formula, system, theory, remark, "conduction electron group velocity as a fraction of the undoped band's at the filling level for one electron per dopant atom, corrected for folding by the dopant superlattice", "retained spectral weight (unfolded conduction band, at the level for 1 electron/dopant) [%]", Pb character of the conduction band at the Fermi level corresponding to one electron per dopant [%], "projected weight of the undoped conduction band on the atom to be replaced, at the level one electron per dopant would reach [%]"
SiGe (F-43m) with Pb on 6.25% of the Ge sites (1.5×10²¹ cm⁻³), "ordered alloy, periodic array of neutral dopants, at the undoped r2SCAN lattice, no spin-orbit coupling", DFT (r2SCAN), not checked against measurements, 1.01, 95, 4.2, 3.2